PBE gives the (010) surface of InGaAlN3 (space group Cm) (4.9 Å film) a conduction band minimum below the vacuum level of 4.33 eV.

PBEsol+D3(BJ) gives a sheet of Sb2Se3 (space group Pnma) (1 layer) a conduction band minimum below the vacuum level of 4.46 eV. When Sb2Se3 (Pnma) is measured, the electron affinity is 4.15 eV.

PBE0@PBE predicts that a (001)-oriented film of aluminum nitride AlN (slab thickness of about 10 Å) has a conduction band minimum below the vacuum level of 0.88 eV.

r²SCAN+rVV10 predicts that the (11-20) surface of MgZnTe2 (space group P3m1) (6.7 Å film) has a conduction band minimum below the vacuum level of 3.23 eV.